Calculated properties

C (carbon) in #227 (under [110] uniaxial tensile stress) was studied in r2SCAN meta-GGA, where its true tensile stress (at 15% tensile strain) equals 106.9 GPa and its true tensile stress (at 17.5% tensile strain) equals 113.7 GPa.
Within RPBE, AlN (aluminum nitride) in #186 (wurtzite phase, tensile loading in the [0001] direction under 4 GPa constant confining pressure, remaining stresses relaxed, stress and strain measured from the hydrostatically compressed state) is found to have a true tensile stress (at 15% tensile strain) of 40.3 GPa, a true tensile stress (at 16.2% tensile strain) of 40.5 GPa, a true tensile stress (at 17.5% tensile strain) of 40.2 GPa and a true tensile stress (at 20% tensile strain) of 36.3 GPa.